Computed values

r2SCAN+D3(BJ) predicts that O substituting for N (site 2 of 2) in B3N2As (R32) (6.25% O) has a lattice constant a of 4.398 Å, a lattice constant c of 28.37 Å, a mean distance from the doped site to its 3 nearest neighbours of 1.459 Å and a change in volume per atom of -0.378 %.